Computed values

With PBE0-D3(BJ), we obtain for gaseous [Mg(NH2)2]2 a shortest Mg-N distance (centre to ligand) of 1.900 Å, a longest Mg-N distance (centre to ligand) of 2.068 Å, an intrinsic atomic orbital charge on the central Mg of 1.58 e, a Bader charge on the central Mg of 1.70 e and a distance between the two central atoms of 2.918 Å.